crystal	space group	method	result
Zr5Ga3	I4/mcm	PET-OMAD-S (machine-learned potential)	single-crystal elastic constant C44 22.93 GPa; Poisson's ratio (Voigt–Reuss–Hill average) 0.327; polycrystalline P-wave velocity 4.693 km s⁻¹; transverse elastic wave velocity in the polycrystal 2.377 km s⁻¹; Debye temperature Θ_D from the average sound velocity 295.6 K
InAl2C	P6_3/mmc	PET-OMAD-S (machine-learned potential)	single-crystal elastic constant C44 8.42 GPa; Poisson's ratio (Voigt–Reuss–Hill average) 0.341; polycrystalline P-wave velocity 5.503 km s⁻¹; transverse elastic wave velocity in the polycrystal 2.701 km s⁻¹; Debye temperature Θ_D from the average sound velocity 368.8 K
Rb2PBr5	I4mm	PET-OMat-S (machine-learned potential)	single-crystal elastic constant C44 5.19 GPa; Poisson's ratio (Voigt–Reuss–Hill average) 0.273; polycrystalline P-wave velocity 2.178 km s⁻¹; transverse elastic wave velocity in the polycrystal 1.217 km s⁻¹; Debye temperature Θ_D from the average sound velocity 119.8 K
Au2In2SnBi	R3m	PET-OMat-S (machine-learned potential)	single-crystal elastic constant C44 8.30 GPa; Poisson's ratio (Voigt–Reuss–Hill average) 0.429; polycrystalline P-wave velocity 2.643 km s⁻¹; transverse elastic wave velocity in the polycrystal 0.931 km s⁻¹; Debye temperature Θ_D from the average sound velocity 105.6 K
Hf2Pt2InSb	I-42d	PET-OMat-S+D3(BJ) (machine-learned potential)	single-crystal elastic constant C44 75.16 GPa; Poisson's ratio (Voigt–Reuss–Hill average) 0.302; polycrystalline P-wave velocity 4.292 km s⁻¹; transverse elastic wave velocity in the polycrystal 2.288 km s⁻¹; Debye temperature Θ_D from the average sound velocity 275.9 K
IrIn2	I4/mcm	PET-OMat-S (machine-learned potential)	single-crystal elastic constant C44 39.07 GPa; Poisson's ratio (Voigt–Reuss–Hill average) 0.297; polycrystalline P-wave velocity 3.569 km s⁻¹; transverse elastic wave velocity in the polycrystal 1.919 km s⁻¹; Debye temperature Θ_D from the average sound velocity 231.6 K
Y3PTe2	P-3m1	PET-OMat-S (machine-learned potential)	single-crystal elastic constant C44 50.73 GPa; Poisson's ratio (Voigt–Reuss–Hill average) 0.276; polycrystalline P-wave velocity 4.401 km s⁻¹; transverse elastic wave velocity in the polycrystal 2.448 km s⁻¹; Debye temperature Θ_D from the average sound velocity 270.4 K
ZrTa2WC4	I-4m2	PET-MAD-S 1.6 (machine-learned potential)	single-crystal elastic constant C44 88.73 GPa; Poisson's ratio (Voigt–Reuss–Hill average) 0.276; polycrystalline P-wave velocity 6.051 km s⁻¹; transverse elastic wave velocity in the polycrystal 3.366 km s⁻¹; Debye temperature Θ_D from the average sound velocity 497.4 K
TaNb2Ge2	P4/mbm	PET-MAD-S 1.6 (machine-learned potential)	single-crystal elastic constant C44 98.81 GPa; Poisson's ratio (Voigt–Reuss–Hill average) 0.284; polycrystalline P-wave velocity 5.190 km s⁻¹; transverse elastic wave velocity in the polycrystal 2.850 km s⁻¹; Debye temperature Θ_D from the average sound velocity 371.1 K
SrCo4Ge6	I-42m	SevenNet-0 (machine-learned potential)	single-crystal elastic constant C44 33.70 GPa; Poisson's ratio (Voigt–Reuss–Hill average) 0.375; polycrystalline P-wave velocity 4.536 km s⁻¹; transverse elastic wave velocity in the polycrystal 2.029 km s⁻¹; Debye temperature Θ_D from the average sound velocity 270.4 K
Ba2SrV2O8	R-3m	PET-OMAD-S+D3(BJ) (machine-learned potential)	single-crystal elastic constant C44 34.78 GPa; highest Γ-point phonon frequency of the simulation cell 890.2 1/cm; E_mix (ref. Ba3V2O8 and Sr3V2O8, both R-3m) 16.21 meV/atom; Poisson's ratio (Voigt–Reuss–Hill average) 0.310; polycrystalline P-wave velocity 5.114 km s⁻¹; transverse elastic wave velocity in the polycrystal 2.684 km s⁻¹
Zr6ZnBi2	P-62m	PET-OMAD-S (machine-learned potential)	single-crystal elastic constant C44 59.14 GPa; highest Γ-point phonon frequency of the simulation cell 250.1 1/cm; Poisson's ratio (Voigt–Reuss–Hill average) 0.301; polycrystalline P-wave velocity 4.274 km s⁻¹; transverse elastic wave velocity in the polycrystal 2.281 km s⁻¹; Debye temperature Θ_D from the average sound velocity 270.5 K
MgRh2Zn2	P4/mbm	PET-OMat-S (machine-learned potential)	single-crystal elastic constant C44 74.91 GPa; Poisson's ratio (Voigt–Reuss–Hill average) 0.334; polycrystalline P-wave velocity 4.972 km s⁻¹; transverse elastic wave velocity in the polycrystal 2.481 km s⁻¹; Debye temperature Θ_D from the average sound velocity 335.6 K
TiPd4	I4/m	EAM (force field)	single-crystal elastic constant C44 55.27 GPa; Poisson's ratio (Voigt–Reuss–Hill average) 0.391; polycrystalline P-wave velocity 4.426 km s⁻¹; transverse elastic wave velocity in the polycrystal 1.875 km s⁻¹; Debye temperature Θ_D from the average sound velocity 253.0 K
Co3Ag3Cu	R3m	PET-OMat-S (machine-learned potential)	single-crystal elastic constant C44 32.82 GPa; Poisson's ratio (Voigt–Reuss–Hill average) 0.350; polycrystalline P-wave velocity 4.383 km s⁻¹; transverse elastic wave velocity in the polycrystal 2.108 km s⁻¹; Debye temperature Θ_D from the average sound velocity 292.1 K
CaC6	P6_3/mmc	PET-OMat-S (machine-learned potential)	single-crystal elastic constant C44 24.20 GPa; Poisson's ratio (Voigt–Reuss–Hill average) 0.229
barium cuprate (BaCuO2)	P3_121	MACE-MPA-0 (machine-learned potential)	single-crystal elastic constant C44 33.22 GPa; Poisson's ratio (Voigt–Reuss–Hill average) 0.315; polycrystalline P-wave velocity 4.513 km s⁻¹; transverse elastic wave velocity in the polycrystal 2.346 km s⁻¹; Debye temperature Θ_D from the average sound velocity 305.5 K
CoPtPdNi	I-4m2	PET-OMat-S (machine-learned potential)	single-crystal elastic constant C44 115.7 GPa; Poisson's ratio (Voigt–Reuss–Hill average) 0.286; polycrystalline P-wave velocity 4.693 km s⁻¹; transverse elastic wave velocity in the polycrystal 2.569 km s⁻¹; Debye temperature Θ_D from the average sound velocity 360.3 K
BeAg2SnTe4	I-42m	PET-MAD-S 1.6 (machine-learned potential)	single-crystal elastic constant C44 24.83 GPa; Poisson's ratio (Voigt–Reuss–Hill average) 0.324; polycrystalline P-wave velocity 3.400 km s⁻¹; transverse elastic wave velocity in the polycrystal 1.736 km s⁻¹; Debye temperature Θ_D from the average sound velocity 185.5 K
Y3RuGa3Ge2	P-62m	PET-OMAD-S (machine-learned potential)	single-crystal elastic constant C44 81.03 GPa; Poisson's ratio (Voigt–Reuss–Hill average) 0.230; polycrystalline P-wave velocity 4.918 km s⁻¹; transverse elastic wave velocity in the polycrystal 2.914 km s⁻¹; Debye temperature Θ_D from the average sound velocity 359.5 K
Li2PbGeSe4	I-42m	SevenNet-l3i5 (machine-learned potential)	single-crystal elastic constant C44 12.69 GPa; Poisson's ratio (Voigt–Reuss–Hill average) 0.348; polycrystalline P-wave velocity 2.761 km s⁻¹; transverse elastic wave velocity in the polycrystal 1.332 km s⁻¹; Debye temperature Θ_D from the average sound velocity 152.8 K
Na3LiB4C4	P-6m2	PET-OMAD-S (machine-learned potential)	single-crystal elastic constant C44 23.40 GPa; highest Γ-point phonon frequency of the simulation cell 964.7 1/cm; Poisson's ratio (Voigt–Reuss–Hill average) 0.264
IrRh2Zn	I-4m2	PET-OMAD-S (machine-learned potential)	single-crystal elastic constant C44 158.5 GPa; Poisson's ratio (Voigt–Reuss–Hill average) 0.278; polycrystalline P-wave velocity 5.339 km s⁻¹; transverse elastic wave velocity in the polycrystal 2.960 km s⁻¹; Debye temperature Θ_D from the average sound velocity 412.0 K
TiCoNiZn	I-4m2	PET-OMat-S (machine-learned potential)	single-crystal elastic constant C44 103.4 GPa; Poisson's ratio (Voigt–Reuss–Hill average) 0.348; polycrystalline P-wave velocity 5.603 km s⁻¹; transverse elastic wave velocity in the polycrystal 2.704 km s⁻¹; Debye temperature Θ_D from the average sound velocity 390.9 K
PdTl2Br2Cl4	I4/mmm	PET-MAD-S 1.6 (machine-learned potential)	single-crystal elastic constant C44 11.22 GPa; Poisson's ratio (Voigt–Reuss–Hill average) 0.289; polycrystalline P-wave velocity 2.310 km s⁻¹; transverse elastic wave velocity in the polycrystal 1.259 km s⁻¹; Debye temperature Θ_D from the average sound velocity 138.5 K
IrAuSn4	P4/mmm	PET-OMat-S (machine-learned potential)	single-crystal elastic constant C44 12.57 GPa; Poisson's ratio (Voigt–Reuss–Hill average) 0.405; polycrystalline P-wave velocity 3.142 km s⁻¹; transverse elastic wave velocity in the polycrystal 1.257 km s⁻¹; Debye temperature Θ_D from the average sound velocity 147.3 K
Ir2CoAl4	R-3m	SevenNet-l3i5 (machine-learned potential)	single-crystal elastic constant C44 35.44 GPa; Poisson's ratio (Voigt–Reuss–Hill average) 0.385; polycrystalline P-wave velocity 5.137 km s⁻¹; transverse elastic wave velocity in the polycrystal 2.225 km s⁻¹; Debye temperature Θ_D from the average sound velocity 305.6 K
Ca2Cu3Ge	P6_3/mmc	PET-MAD-S 1.6 (machine-learned potential)	single-crystal elastic constant C44 34.14 GPa; Poisson's ratio (Voigt–Reuss–Hill average) 0.268; polycrystalline P-wave velocity 4.694 km s⁻¹; transverse elastic wave velocity in the polycrystal 2.641 km s⁻¹; Debye temperature Θ_D from the average sound velocity 337.4 K
Y4ScAs5	I4/m	PET-OMat-S (machine-learned potential)	single-crystal elastic constant C44 35.26 GPa; Poisson's ratio (Voigt–Reuss–Hill average) 0.234; polycrystalline P-wave velocity 5.067 km s⁻¹; transverse elastic wave velocity in the polycrystal 2.985 km s⁻¹; Debye temperature Θ_D from the average sound velocity 341.4 K
Ca2Cu4SiGe	P-3m1	PET-OMAD-S (machine-learned potential)	single-crystal elastic constant C44 21.51 GPa; Poisson's ratio (Voigt–Reuss–Hill average) 0.237; polycrystalline P-wave velocity 4.779 km s⁻¹; transverse elastic wave velocity in the polycrystal 2.805 km s⁻¹; Debye temperature Θ_D from the average sound velocity 355.0 K
Hf6CrPb2	P-62m	PET-OMat-S (machine-learned potential)	single-crystal elastic constant C44 70.40 GPa; highest Γ-point phonon frequency of the simulation cell 269.8 1/cm; Poisson's ratio (Voigt–Reuss–Hill average) 0.309; polycrystalline P-wave velocity 3.448 km s⁻¹; transverse elastic wave velocity in the polycrystal 1.812 km s⁻¹; Debye temperature Θ_D from the average sound velocity 215.9 K
Ag3Al5	P3m1	SevenNet-0 (machine-learned potential)	single-crystal elastic constant C44 22.75 GPa; Poisson's ratio (Voigt–Reuss–Hill average) 0.402